Computed values

Task: estimate the r²SCAN+rVV10 result for Th2CBr2 in R-3m.
Answer: average volume per atom 26.1 Å³ per atom

Task: estimate the r²SCAN result for SrCu$_9$Au$_4$ intermetallic in P-31m.
Answer: shear modulus of elasticity 21 GPa and E-modulus 59 GPa

Task: estimate the r²SCAN result for SrCa3Al3Si5 in P3m1.
Answer: decomposition energy (negative if stable) 42 meV atom⁻¹ and total density of states (TDOS) at E$_F$ 0.30 per eV per atom

Task: estimate the r²SCAN result for a (310) slab of hafnium germanide (Hf$_3$Ge) in P4$_2$/n.
Answer: E$_{vac}$ − E$_F$ 3.57 eV

Task: estimate the r²SCAN result for LiBaO in P4/nmm.
Answer: enthalpy of formation -1.84 eV per atom

Q: What does r²SCAN give for the (100) surface of CsAlO2 in Fd-3m?
A: The surface energy σ is 1.19 J m-2.

Q: What does r²SCAN give for magnesium palladium boride (MgPd$_3$B) in Pnma?
A: The enthalpy of formation is -0.48 eV per atom.

Q: What does r²SCAN+rVV10 give for NaGeS in P-3m1?
A: The K$_0$ is 35 GPa.

Task: estimate the HSE06 result for potassium gold aluminum telluride (KAuAl$_2$Te$_4$) in I4$_1$/acd.
Answer: calculated band-gap energy 2.27 eV

Q: What does r²SCAN give for LiNbIr$_6$ intermetallic in P-6m2?
A: The average volume per atom is 14.3 Å³ per atom.

Q: What does r²SCAN+rVV10 give for potassium copper thorium sulfide (KCuThS$_3$) in Cmcm?
A: The enthalpy of formation is -1.69 eV per atom.

Task: estimate the HISS result for Al$_2$ZnSiN$_4$ in Pmn2$_1$.
Answer: band gap calculated with HISS 6.17 eV and calculated smallest vertical gap relative to the band gap E$_g$, both from HISS 0.14 eV

Task: estimate the r²SCAN+rVV10 result for the (110) surface of Ag2SiTe3 in Cc.
Answer: surface energy σ 0.41 J m-2

Task: estimate the r²SCAN+U result for gadolinium nickel oxide (GdNi$_{14}$O$_{16}$) in P4/mmm.
Answer: site magnetic moment (max.) 6.77 μ_B and net magnetization 0.23 T

Q: What does HSE06 give for CsZnIn2P3 in Ama2?
A: The calculated band-gap energy is 1.25 eV.

Q: What does r²SCAN+U give for SnTiCu$_2$Na$_4$O$_8$ in P-1?
A: The K$_0$ is 108 GPa.